First-principles data

[harmonic transition-state theory on optB88-vdW//rev-vdW-DF2] H-transfer step from adsorbed CH₃N(CH₂)NH₂ to the Rh(111) surface, CH₃N(CH₂)NH₂* → CH₃N(CH)NH₂* + H* (remark: the same calculation in rev-vdW-DF2 missed its lab check on barriers): log10 of the forward rate constant in s⁻¹ (200 °C) = 6.9, log10 of the forward rate constant in s⁻¹ (300 °C) = 8.0, log10 of the forward rate constant in s⁻¹ (400 °C) = 8.8, log10 of the backward rate constant in s⁻¹ (300 °C, per site at unit coverages) = 7.0
[harmonic transition-state theory on optB88-vdW//rev-vdW-DF2] the reaction CH3NCH2* → CH3NCH* + H* on Mo(111) (remark: the same calculation in rev-vdW-DF2 missed its lab check on barriers): log10 of the forward rate constant in s⁻¹ (200 °C) = 8.7, log10 of the forward rate constant in s⁻¹ (300 °C) = 9.5, log10 of the forward rate constant in s⁻¹ (400 °C) = 10.1, log10 of the backward rate constant in s⁻¹ (300 °C, per site at unit coverages) = 7.2, log10 of the reaction probability per collision from the gas (300 °C) = 0.0
[harmonic transition-state theory on RPBE//rev-vdW-DF2] elementary step *SiFI₂ → *SiFI + *I on the Si/Ti-terminated (131) facet of TiSi₂ (C54 structure, a < b < c) (remark: the barrier may be far too high, as the path may not begin at the reactant's lowest pose): log10 of the forward rate constant in s⁻¹ (200 °C) = 9.9, log10 of the forward rate constant in s⁻¹ (300 °C) = 10.3, log10 of the forward rate constant in s⁻¹ (400 °C) = 10.5, log10 of the backward rate constant in s⁻¹ (300 °C, per site at unit coverages) = 3.8
[harmonic transition-state theory on optB88-vdW//rev-vdW-DF2] cyclo[CCHCHCHCHCH]* → CHCHCHCHCCH* on the N/Ti-terminated (100) surface of TiN (remark: the same calculation in rev-vdW-DF2 missed its lab check on barriers): log10 of the forward rate constant in s⁻¹ (200 °C) = -14.8, log10 of the forward rate constant in s⁻¹ (300 °C) = -10.0, log10 of the forward rate constant in s⁻¹ (400 °C) = -6.5, log10 of the backward rate constant in s⁻¹ (300 °C) = 6.6